Simulation summary

Formula; System; Functional; Remark; Result
reaction Ir(cod)(Cp)* → Ir(cyclo[CCHCHCHCH])(cod)* + H* on Ir(211) precovered with 5.5 H per nm²; 1.82 nm² cell, cod: 1,5-cyclooctadiene; r²SCAN+rVV10//rev-vdW-DF2; "the same calculation in rev-vdW-DF2 missed its lab check on clean surfaces' barriers; an adsorbate's ring lies on the surface, and has nearly left its metal; the barrier may be far too high, as the path may not begin at the reactant's lowest pose"; reaction barrier measured from the adsorbed reactant 0.47 eV
surface reaction CH3OH(ads) → CH3(ads) + OH(ads) on PF3-covered Rh(111) (3.0 PF3 per nm²); 1.01 nm² cell; rev-vdW-DF2; this method missed its lab check on clean surfaces' barriers; "reaction barrier measured from the adsorbed reactant 1.83 eV; activation energy of the reverse reaction from the separately adsorbed products 1.90 eV; ETS relative to the gas-phase reactant 1.04 eV; transition-state energy relative to that on the clean surface, both referenced to the gas phase -0.13 eV"